DFT results

According to RPBE//rev-vdW-DF2, an adsorbate layer of NH on Ni₂Al₃(101̄1) with Al termination (supercell area of 1.21 nm²) (remark: not checked against measurements; the surface itself rearranges; lies above a mixture of thinner and denser layers in rev-vdW-DF2) has an E_f per adsorbate at 11.6 nm⁻² (average, referenced to NH₃(g) and H₂(g)) of -0.39 eV.